Simulation summary

Q: What does PET-OMat-S (machine-learned potential) give for Mg2AuGe in F-43m?
A: The ΔH_f is -0.13 eV atom⁻¹.

Task: estimate the WC result for In3PAsSb in Imm2.
Answer: ΔH_f -0.13 eV atom⁻¹

Task: estimate the LDA result for Hf4NbN5 in I4/mmm.
Answer: ΔH_f -2.04 eV atom⁻¹

Task: estimate the MACE-MPA-0 (machine-learned potential) result for ScSn2BiO6 in P4/mmm.
Answer: ΔH_f -1.61 eV atom⁻¹

Q: What does LDA give for K2TaNbO6 in Pmm2 (remark: doubtful: it includes the strain energy of another functional's geometry)?
A: The ΔH_f is -2.98 eV atom⁻¹.

Task: estimate the LAK result for RuNbO4 in Cmmm (remark: doubtful: it includes the strain energy of another functional's geometry).
Answer: ΔH_f -2.11 eV atom⁻¹

Task: estimate the PET-OMAD-S (machine-learned potential) result for SnSi3C2Ge2 in Cmm2.
Answer: ΔH_f 0.36 eV atom⁻¹

Q: What does PBE+U give for Ca3InFeO6 in R-3c?
A: The ΔH_f is -2.62 eV atom⁻¹.